DFT results

Formula  Symmetry  Method  Remark  Β of the conventional cell [°]
CuAg₄Al  Pm, no. 6  DFT (PBE)  doubtful  93.57